First-principles data

1. CB4Cl6O [R3m]: DFT (r2SCAN) (remark: doubtful) m<sub>h</sub>* (harmonic average over directions) 4.412 mₑ
2. PbCd4Se5 [Imm2], -4.5% uniaxial strain along [001]: TM (remark: doubtful) m<sub>h</sub>* (harmonic average over directions) 3.775 mₑ
3. SbGaCl<sub>6</sub> [#5]: r2SCAN+D3(BJ) m<sub>h</sub>* (harmonic average over directions) 2.570 mₑ, median of the optical transition energies 6.673 eV
4. CuPN<sub>2</sub> [#122], (100) in-plane biaxial strain of +0.8%: DFT-PBEsol (remark: doubtful) m<sub>h</sub>* (harmonic average over directions) 1.740 mₑ
5. inverse spinel magnesium orthotitanate [#74], (010) in-plane biaxial strain of +1.5%: DFT-PBEsol m<sub>h</sub>* (harmonic average over directions) 1.216 mₑ, strain-induced change in total energy 4.265 meV per atom, mean in-plane normal stress in the tension-positive convention 4.447 GPa
6. InGa<sub>4</sub>P<sub>2</sub>As<sub>3</sub> [#44]: DFT (r2SCAN) m<sub>h</sub>* (harmonic average over directions) 0.160 mₑ
7. Hf<sub>2</sub>SnGeO<sub>8</sub> [#65]: SG4 m<sub>h</sub>* (harmonic average over directions) 1.740 mₑ, G<sub>VRH</sub> 105.6 GPa, VRH-averaged elastic modulus E 272.5 GPa, Poisson's ratio (Hill) 0.290, aggregate compressional wave velocity V<sub>P</sub> 6.644 km/s
8. GaAl<sub>4</sub>BP<sub>6</sub> [#8], +2% [010] uniaxial strain: DFT (r2SCAN) m<sub>h</sub>* (harmonic average over directions) 0.397 mₑ, strain-induced change in total energy 3.363 meV per atom, uniaxial normal stress (compression negative) 2.834 GPa
9. Cl (chlorine) [#64], +0.75% [100] uniaxial strain: r2SCAN+D3(BJ) m<sub>h</sub>* (harmonic average over directions) 3.654 mₑ
10. C11H17NO3 [P1], -1.5% uniaxial strain along [001]: r2SCAN+D3(BJ) (remark: doubtful) m<sub>h</sub>* (harmonic average over directions) 4.435 mₑ
11. Sr<sub>3</sub>In<sub>2</sub>O<sub>6</sub> [#139], (001) in-plane biaxial strain of -0.75%: HLE16 m<sub>h</sub>* (harmonic average over directions) 1.445 mₑ
12. KLuO<sub>2</sub> [#194]: DFT (r2SCAN) m<sub>h</sub>* (harmonic average over directions) 1.292 mₑ
13. RbCNS [#57], fixed KCNS cell: DFT (LDA) (remark: doubtful) m<sub>h</sub>* (harmonic average over directions) 1.443 mₑ
14. CsLuCdS<sub>3</sub> [#63]: optB88-vdW m<sub>h</sub>* (harmonic average over directions) 0.627 mₑ
15. Sr<sub>3</sub>Ga<sub>3</sub>Ge<sub>2</sub>TaO<sub>14</sub> [#150], (0001) in-plane biaxial strain of +3%: TM (remark: doubtful) m<sub>h</sub>* (harmonic average over directions) 3.047 mₑ
16. 1T-HfSe2 [P-3m1], -1.5% uniaxial strain along [0001]: rev-vdW-DF2 (remark: doubtful: the gap is so narrow that the bands may be inverted) m<sub>h</sub>* (harmonic average over directions) 0.387 mₑ
17. MgO (magnesium oxide) [#221], under 12 GPa: DFT-PBEsol m<sub>h</sub>* (harmonic average over directions) 1.092 mₑ
18. BaAl2O4 [P6322], +1.2% biaxial strain in the (0001) plane: hybrid DFT (HSE06) (remark: doubtful) m<sub>h</sub>* (harmonic average over directions) 2.744 mₑ
19. K<sub>2</sub>TiBr<sub>4</sub>I<sub>2</sub> [#12], under 6 GPa: DFT-PBEsol m<sub>h</sub>* (harmonic average over directions) 0.547 mₑ
20. Sn<sub>3</sub>Cl<sub>4</sub>Br<sub>2</sub> [#164]: GLLB-SC m<sub>h</sub>* (harmonic average over directions) 1.977 mₑ
21. C5H4O3 [P21/c], at 6 GPa: r2SCAN+D4 m<sub>h</sub>* (harmonic average over directions) 3.200 mₑ
22. cinnabar (HgS) [P3221], at 1 GPa: rev-vdW-DF2 m<sub>h</sub>* (harmonic average over directions) 1.123 mₑ
23. SbGa<sub>3</sub>Se<sub>4</sub>Te<sub>2</sub> [#8]: DFT-PBEsol (remark: doubtful) m<sub>h</sub>* (harmonic average over directions) 0.565 mₑ
24. Cd2Zn3SSe4 [R3m]: DFT-PBEsol m<sub>h</sub>* (harmonic average over directions) 0.268 mₑ